| compound | space group | system | functional | remark | result |
|---|---|---|---|---|---|
| Ir₇Ru₉ | P3m1 | Pd_Ru defect (site 7 of 9), Pd doping level: 11.1% | PBEsol | - | electronic DOS in a window of about ±0.4 eV centered on the Fermi energy 0.955 states/eV per atom |
| RaI₄ | P1̄ | Te_I defect (site 2 of 4), 1 of 24 replaced | r²SCAN | - | total spin moment ms of the cell 1 Bohr magnetons; maximum site-projected spin moment 0.490 Bohr magnetons |
| monoclinic HfO₂(100) surface | P2₁/c | 5.0 Å slab | HSE06 | - | ionization energy 8.36 eV |
| ordered Hf₀.₅Zr₀.₅N | P321 | - | AM05 | doubtful: it includes the strain energy of another functional's geometry | ΔEf -1.75 eV atom⁻¹ |
| FeNi2 | - | (001) film, about 9 Å thick, with Pt for the outermost Fe | r²SCAN | - | electronic DOS in a window of about ±0.2 eV centered on the Fermi energy 0.797 states/eV per atom; spin polarization near the Fermi level -60.55 %; maximum site-projected spin moment 3.149 Bohr magnetons |
| Sc₂SbSe | R3̄m | Ta_Sc defect, 1 of 14 replaced | r²SCAN | - | electronic DOS in a window of about ±0.4 eV centered on the Fermi energy 0.403 states/eV per atom |
| HfYSb(100) surface | P4/nmm | 8.5 Å slab | PET-OMat-S (machine-learned potential) | - | E_surf 1.25 J/m2 |
| V₂NiF₁₂ | P1̄ | neutral Va_V defect, 45-site supercell, all Δμ = 0 relative to the elemental phases | r²SCAN | doubtful: it includes the strain energy of another functional's geometry | formation energy E_f 19.19 eV |
| Ga₂In₂PAs₃ | P4̄m2 | Pb_Ga defect, 1 of 8 replaced | PET-OMat-S+D3(BJ) (machine-learned potential) | - | substitutional energy 1.31 eV |
| BaPdAgZn | R3m | (11-20) surface, 9.0 Å film | PBEsol | doubtful | electronic DOS in a window of about ±0.2 eV centered on the Fermi energy 0.385 states/eV per atom |
| NiMgN | P4₂/mmc | Sn_Mg defect, 1 of 8 replaced | r²SCAN | - | electronic DOS in a window of about ±0.4 eV centered on the Fermi energy 0.554 states/eV per atom |
| Al₅Ag | P3m1 | Cu_Ag defect (site 2 of 2), 1 of 8 replaced | r2SCAN+D4 | doubtful: it includes the strain energy of another functional's geometry | substitutional energy -0.06 eV |
| Hf5NbRu6 | Immm | neutral Ru vacancy (next to 6 Hf and 2 Nb), 24-atom cell | r2SCAN-L | - | electronic DOS in a window of about ±0.4 eV centered on the Fermi energy 0.351 states/eV per atom |
| MgTe | R3m | As substituting for Te (site 1 of 3), 1 in 21 | r²SCAN | - | substitutional energy 2.25 eV |
| Ga₂Co₂Sr(100) surface | I4/mmm | 6.2 Å slab | HSE06 | doubtful: it includes the strain energy of another functional's geometry | E_surf 0.33 J/m2 |
| Ta4W5 | P-3m1 | (10-10) surface, 3.9 Å film | r²SCAN | doubtful | electronic DOS in a window of about ±0.2 eV centered on the Fermi energy 1.066 states/eV per atom |
| rock-salt RaO | - | Cs_Ra defect, 1 of 16 replaced | PBEsol | doubtful | substitutional energy 2.90 eV |
| Zn₂SiO₄ phase II | - | Ca_Zn defect, 1 of 8 replaced | PBEsol | - | substitutional energy -3.21 eV |
| IrNi7 | Fm-3m | In substituting for Ir, 1 in 4 | HSE06 | - | substitutional energy 0.05 eV |
| Ta₂ZrHfTe₈ | P3̄m1 | neutral Va_Ta defect, 36-site supercell, all Δμ = 0 relative to the elemental phases | TM | doubtful: it includes the strain energy of another functional's geometry | formation energy E_f 1.84 eV |
| Ti6TaIn5 | Cmmm | (010) surface, 13.1 Å film | HSE06 | - | work function Φ 4.37 eV |
| Zr₆CO₂ | - | (101̄0) surface slab, thickness: approx. 15 Å, indexing: ordered cell | PBEsol | - | electronic DOS in a window of about ±0.2 eV centered on the Fermi energy 0.843 states/eV per atom |
| Ag₃Pt | Pm3̄m | Fe_Ag defect, Fe doping level: 8.33% | PBEsol | - | electronic DOS in a window of about ±0.4 eV centered on the Fermi energy 0.420 states/eV per atom; spin polarization near the Fermi level -35.90 %; total spin moment ms of the cell 3.978 Bohr magnetons; maximum site-projected spin moment 3.320 Bohr magnetons |
| Zn₂La₁₃ | P1̄ | Cd_Zn defect, 1 of 4 replaced | r2SCAN+SOC | doubtful: it includes the strain energy of another functional's geometry | substitutional energy -0.13 eV |
| IrRuO₄ | I4₁md | - | HSE06 | - | atomic volume 10.3 Å³/atom |
| Mg2Y3Sc | P4/mmm | - | r²SCAN | - | electronic DOS in a window of about ±0.4 eV centered on the Fermi energy 1.252 states/eV per atom |
| BaHAt | P4/nmm | neutral Baᵢ defect, supercell of 24 atoms | r2SCAN+rVV10 | - | total spin moment ms of the cell 1.995 Bohr magnetons; maximum site-projected spin moment 0.140 Bohr magnetons |
| Tl₂MgSiTe₄(100) surface | I4̄2m | 4.2 Å slab | LDA | doubtful: it includes the strain energy of another functional's geometry | E_surf 0.31 J/m2 |
| Cd₄Mg₃S₄Se₃ | P1 | neutral Va_S defect (next to 1 Cd and 3 Mg), 28-site supercell, all Δμ = 0 relative to the elemental phases | r²SCAN | - | formation energy E_f 4.00 eV |
| Ga₂V₃(100) surface | P4/mbm | 13.0 Å slab | r2SCAN+SOC | - | calculated energy gap 0.00 eV |
| Ga₃ZnCo₄ | P4/mmm | neutral Va_Co defect (next to 4 Ga and 4 Zn), 32-site supercell, all Δμ = 0 relative to the elemental phases | PET-OMat-S (machine-learned potential) | - | formation energy E_f 0.34 eV |
| W₅NbTa₂(100) surface | I4/mmm | 6.8 Å slab | HSE06 | - | work function Φ 4.87 eV |